Simulation summary

1. ZrCl4 adsorbed on α-cristobalite SiO2(101) with 4.9 OCH3 per nm², coverage 0.61 per nm², intact: r2SCAN+rVV10 (remark: distant slab atoms move, so it may depend on the cell's size) shortest bond length between an Zr atom of the adsorbate and an O atom of the surface 2.32 Å, largest Δd(Zr-Cl) on adsorption 0.095 Å